Simulation summary

Pca2₁ HfO₂ with Sc on 9.38% and V on 9.38% of the cation sites, fully relaxed, one Hf₂₆Sc₃V₃O₆₄ special quasirandom structure (SQS), single-domain, x_1 along the long axis and x_3 along P, with P referenced to fluorite by r²SCAN (remark: not checked against measurements; uncertain, as one strain is very soft) → piezoelectric constant d31 -5.4 pm/V, piezoelectric constant d32 -0.6 pm/V, piezoelectric constant d15 -10.7 pm/V, piezoelectric constant d24 1.4 pm/V
polar orthorhombic (Pca21) Hf₀.₂₅Zr₀.₇₅O₂ with Sc on 12.5% of the cation sites and compensating vacancies on 3.12% of the O sites, fully relaxed, one Zr₂₁Hf₇Sc₄O₆₂ special quasirandom structure (SQS), single-domain, x_1 along the long axis and x_3 along P, with P referenced to fluorite by r2SCAN+rVV10 (remark: not checked against measurements) → piezoelectric constant d31 10.0 pm/V, piezoelectric constant d32 -8.2 pm/V, piezoelectric constant d15 2.6 pm/V, piezoelectric constant d24 15.1 pm/V
Pca2₁ HfO₂ with Ga on 9.38% and V on 9.38% of the cation sites, fully relaxed, one Hf₂₆Ga₃V₃O₆₄ special quasirandom structure (SQS), single-domain, x_1 along the long axis and x_3 along P, with P referenced to fluorite by PBEsol (remark: not checked against measurements; uncertain, as one strain is very soft) → piezoelectric constant d31 -13.0 pm/V, piezoelectric constant d32 -2.1 pm/V, piezoelectric constant d15 -14.7 pm/V, piezoelectric constant d24 7.7 pm/V
wurtzite ZnO with scandium substituted on 8.33% of cation sites and a compensating cation-vacancy concentration of 4.17% of cation sites, zero stress, one Zn₄₂Sc₄O₄₈ special quasirandom structure (SQS), single-domain by LDA (remark: the same calculation in r2SCAN+rVV10 missed its lab check) → piezoelectric constant d31 -9.2 pm/V, piezoelectric constant d15 -11.4 pm/V
HfO₂ (polar orthorhombic, Pca2_1) co-doped with Y on 12.5% and Ge on 6.25% of cation sites, with charge-compensating vacancies on 3.12% of the O sublattice, fully relaxed, one Hf₂₆Y₄Ge₂O₆₂ special quasirandom structure (SQS), single-domain, x_1 along the long axis and x_3 along P, with P referenced to fluorite by r²SCAN (remark: not checked against measurements) → piezoelectric constant d31 -2.5 pm/V, piezoelectric constant d32 -1.3 pm/V, piezoelectric constant d15 0.8 pm/V, piezoelectric constant d24 11.3 pm/V